DFT results

According to r²SCAN, Sc₅Ga₄Al (space group P4/mmm) has an imaginary part of the dielectric constant due to interband transitions at 3 eV of 16 and an imaginary part of the dielectric constant due to interband transitions at 5 eV of 8.2.

According to r²SCAN, SrMg₂₂Ga₆ (space group Fm3̄m) has an imaginary part of the dielectric constant due to interband transitions at 0.5 eV of 92, an imaginary part of the dielectric constant due to interband transitions at 0.75 eV of 54, an imaginary part of the dielectric constant due to interband transitions at 1 eV of 55, an imaginary part of the dielectric constant due to interband transitions at 1.25 eV of 45, an imaginary part of the dielectric constant due to interband transitions at 1.5 eV of 35 and an imaginary part of the dielectric constant due to interband transitions at 2 eV of 26.

According to r²SCAN, MnAuZn₂ (space group Fm3̄m) has an imaginary part of the dielectric constant due to interband transitions at 0.5 eV of 30, an imaginary part of the dielectric constant due to interband transitions at 0.75 eV of 12, an imaginary part of the dielectric constant due to interband transitions at 1 eV of 8.1, an imaginary part of the dielectric constant due to interband transitions at 1.25 eV of 7.4, an imaginary part of the dielectric constant due to interband transitions at 1.5 eV of 10 and an imaginary part of the dielectric constant due to interband transitions at 2 eV of 7.7.

At the r²SCAN level, BaAlSn (space group P6₃/mmc) shows an imaginary part of the dielectric constant due to interband transitions at 3 eV of 15 and an imaginary part of the dielectric constant due to interband transitions at 5 eV of 6.8.